Computed values

With r2SCAN+rVV10, we obtain for the ligand transfer F* + SiCl(CH3)3 → Cl* + SiF(CH3)3, which hands Cl to a top Si atom (originally bonded to 3 O and 1 F) on amorphous SiO2 (4.1 F nm⁻²) (A = 1.45 nm² per surface cell) (remark: one patch of a glass that a learned potential made; the surface is metastable, as it has a lower form) a Cl-Si separation at the saddle point (bond formed in the reaction) of 2.16 Å, a Si-F separation at the saddle point (bond formed in the reaction) of 2.05 Å, a r(Si-Cl) at the TS, bond broken of 2.52 Å, a r(F-Si) at the TS, bond broken of 1.82 Å and a lower limit of the imaginary vibrational frequency at the transition state of 158 cm⁻¹.